Calculated properties

[r²SCAN] Zn₂MgSr₅ (Fmmm): lattice parameter a = 12.35 Å, cell length b = 12.35 Å, lattice constant c = 16.21 Å
[r²SCAN] Ga₂Sc₄CN (P-3m1), neutral V_N defect, supercell size: 32 atoms, reference: pure elements: formation energy E_f = 4.8 eV
[r²SCAN] InAl2GaP2Sb2 (P1): mean nearest-neighbour (NN) distance of aluminum for a coordination number of 4 = 2.525 Å
[LDA] hcp Mg (P63/mmc): DOS within ~0.4 eV of EF = 0.344 states/eV per atom
[MS0] ordered Ag₃In₀.₅Al₀.₅ (R-3), Pb_In defect, 1-in-4 replacement (remark: doubtful: it includes the strain energy of another functional's geometry): substitutional energy = 0.6 eV
[r2SCAN+rVV10] PdCoTi₂ (P4/mmm), (110) surface, 4.0 Å thick (remark: doubtful): DOS within ~0.2 eV of EF = 0.813 states/eV per atom, electron spin polarization in an energy window around EF = 15.44 %, maximum local spin moment = 1.066 μB
[LDA] TiAl2 (Pmmn), (010) surface, 9.4 Å film: DOS within ~0.2 eV of EF = 0.833 states/eV per atom
[HISS] In3Ga2As3Sb2 (Imm2), (100) surface, 4.3 Å film: calculated electronic band gap = 1.5 eV